DFT results

With PBEsol, we obtain for SnSi2Ge3 (Imm2) (-1% uniaxial strain along [001]) an energy relative to the unstrained cell of 0.682 meV/atom and a uniaxial stress, positive in tension of -0.884 GPa. With SevenNet-0 (machine-learned potential), we obtain for PdAu4Cu3Sn4 (C2/m) (-3.6% uniaxial strain along [001]) an energy relative to the unstrained cell of 3.631 meV/atom and a uniaxial stress, positive in tension of -1.732 GPa.